DFT results

DFT-HSE06 run on monoclinic KNO2 (space group P2_1/c, No. 14) finished: computed smallest direct gap = 4.711 eV
DFT-r2SCAN run on hexagonal Y3Rh2AuIn3 (space group P-62m, No. 189), cadmium on the indium site, doped with 5.56% cadmium finished: change in volume per atom = 0.040 %